Calculated properties

Within PET-OMAD-S (machine-learned potential), Ga3In2B3N8 in Pm is found to have a cell volume per atom of 10.1 Å³ per atom.